DFT results

Within PBEsol on HSE06 geometries, the F_O–Sr_La complex in A-type La2O3 (charge +1, spin 1/2, on the O site with 6 La at a mean 2.73 Å, about C1 symmetry, nucleus: La with 7 O at 2.31 to 2.81 Å, 2.81 Å from the atom with the most spin) (remark: a lower, rearranged state exists; the isotropic part lacks core polarization) is found to have an isotropic part of the ¹³⁹La hyperfine tensor of -16.9 MHz and an anisotropic ¹³⁹La hyperfine coupling constant b (A∥ = a + 2b) of 1.74 MHz.
La on Zr's site next to Sc on Hf's site in HfZrO4 (Pc) (polar orthorhombic phase, Hf and Zr in alternate (001) planes, charge -1, spin 1/2, about C1 symmetry, nucleus: La with 8 O at 2.30 to 2.93 Å, part of the defect, 2.31 Å from the atom with the most spin) was studied in DD-PBE0 on HSE06 geometries (remark: this charge is never the stable one; the isotropic part lacks core polarization), where its isotropic part of the ¹³⁹La hyperfine tensor equals 132 MHz and its anisotropic ¹³⁹La hyperfine coupling constant b (A∥ = a + 2b) equals 48.7 MHz.
Within HSE06, the Al_Si–La_Hf complex in HfSiO4 (I41/amd) (charge -1, spin 1/2, about C1 symmetry, nucleus: La with 8 O at 2.30 to 2.48 Å, part of the defect, 4.8 Å from the atom with the most spin) (remark: the isotropic part lacks core polarization) is found to have an isotropic part of the ¹³⁹La hyperfine tensor of 28.1 MHz and an anisotropic ¹³⁹La hyperfine coupling constant b (A∥ = a + 2b) of 11.8 MHz.
Within HSE06, the La_Zr–Ti_Zr complex in monoclinic ZrO2 (P21/c) (charge 0, spin 1/2, about C1 symmetry, nucleus: La with 7 O at 2.24 to 2.50 Å, part of the defect, 4.49 Å from the atom with the most spin) (remark: a lower, rearranged state exists; the isotropic part lacks core polarization) is found to have an isotropic part of the ¹³⁹La hyperfine tensor of 52.8 MHz and an anisotropic ¹³⁹La hyperfine coupling constant b (A∥ = a + 2b) of 13.9 MHz.
Within PBEsol on HSE06 geometries, the La_Hf–Ta_Hf complex in monoclinic HfO2 (charge +1, spin 1/2, about C1 symmetry, nucleus: La with 7 O at 2.29 to 2.42 Å, part of the defect, 2.35 Å from the atom with the most spin) (remark: the isotropic part lacks core polarization) is found to have an isotropic part of the ¹³⁹La hyperfine tensor of 94.1 MHz and an anisotropic ¹³⁹La hyperfine coupling constant b (A∥ = a + 2b) of 46.7 MHz.
Within r2SCAN on HSE06 geometries, the La_Al–Zn_Al complex in α-Al2O3 (R-3c) (charge 0, spin 1/2, about C1 symmetry, nucleus: La with 10 O at 2.14 to 3.00 Å, part of the defect, 4.12 Å from the atom with the most spin) (remark: the isotropic part lacks core polarization) is found to have an isotropic part of the ¹³⁹La hyperfine tensor of 58.3 MHz and an anisotropic ¹³⁹La hyperfine coupling constant b (A∥ = a + 2b) of 51.5 MHz.